Ga3Al4N7 in #160 by PET-MAD-S 1.6+D3(BJ) (machine-learned potential) → volume 10.7 Å³/atom
LaCuZn2Ge in Fmm2 by HSE12s → volume 19.4 Å³/atom
Y3SbBi2 in #164 by OFR2 → volume 30.0 Å³/atom
Tl3AsO4 in #173 by PBEsol → volume 21.0 Å³/atom